First-principles data

Compound & Method & Incompressibility [GPa] & experimental value \\
\hline
B2 NiAl & optB88-vdW & 159 & bulk modulus = 166 GPa \\